DFT results

Ag3AsSe4 [Pmn2_1, #31] by r²SCAN+rVV10 → D_calc 6.03 g/cm3
Pb2WF8 [P-1] by r²SCAN+U+rVV10 → m_e* 46.00 m_0
C12H17NO3S [P-1, #2] by r²SCAN+rVV10 → mean Bader atomic volume of carbon 9.9 Å³, mean Bader atomic volume of hydrogen 6.3 Å³, mean Bader atomic volume of oxygen 17.6 Å³, mean Bader atomic volume of nitrogen 11.3 Å³, mean Bader atomic volume of sulfur 6.9 Å³
CsSrAsBr6 [P312, #149] by r²SCAN+rVV10 → E_f -1.42 eV per atom
Ba5InGa5 [P-6m2] by r²SCAN → mean Bader atomic volume of barium 32.0 Å³, mean Bader atomic volume of indium 61.9 Å³, mean Bader atomic volume of gallium 26.8 Å³
Mg2HfZr2 [I4/mmm, #139] by r²SCAN → unscreened plasma energy of the conduction electrons 3.86 eV, minimum Drude plasma frequency over polarization directions 2.95 eV, energy of the lowest plasmon mode 14.76 eV, quasi-static Q_LSPR (−ε_1/ε_2) at 633 nm 0.26, solar-weighted absorptance of an optically thick sample 37 %, daylight transmission at 10 nm thickness 19 %
ZrNiB4 [Cmmm, #65] by r²SCAN → modulus of the nickel nuclear quadrupole coupling e²Qq/h 13.0 MHz, frequency of the uppermost Ni NQR line 6.54 MHz
Cs2NpBr4Cl2 [C2/m, #12] by r²SCAN+U → E_f -2.04 eV per atom
Sc2Pt4InAl [P-3m1] by r²SCAN → unscreened plasma energy of the conduction electrons 4.56 eV, minimum Drude plasma frequency over polarization directions 3.75 eV, energy of the lowest plasmon mode 12.31 eV, solar-weighted absorptance of an optically thick sample 44 %, daylight transmission at 10 nm thickness 34 %, width of the hyperbolic region 0.00 eV
Lu2S2BrCl [Pmm2] by r²SCAN+rVV10 → m_e* 0.70 m_0
KMgUBr6 [P-31c, #163] by r²SCAN+U → m_e* (∥ ab) 3.8 m_0
Zr3Pt12Ga [P4/mmm, #123] by r²SCAN → reflectance at a wavelength of 450 nm 60 %, reflectance at a wavelength of 550 nm 55 %, reflectance at a wavelength of 633 nm 61 %, reflectance at a wavelength of 650 nm 62 %
Ni3Pt [P4/mmm] by r²SCAN → imaginary part of the interband dielectric function at 0.5 eV 63, imaginary part of the interband dielectric function at 0.75 eV 37, imaginary part of the interband dielectric function at 1 eV 37, imaginary part of the interband dielectric function at 1.25 eV 38, imaginary part of the interband dielectric function at 1.5 eV 33, imaginary part of the interband dielectric function at 2 eV 19
ScRh2Ge [I4/mmm, #139] by r²SCAN → stiffness matrix element C11 258 GPa, stiffness matrix element C12 164 GPa, stiffness matrix element C13 142 GPa, stiffness matrix element C33 255 GPa, stiffness matrix element C44 81.6 GPa, stiffness matrix element C66 138 GPa
GaTiSe3 [P21/m] by r²SCAN+rVV10 → shortest Ga–Se distance 2.35 Å, shortest Ti–Se distance 2.53 Å
Sr3Pd20P6 [Fm-3m, #225] by r²SCAN → mean atomic volume 16.1 Å^3/atom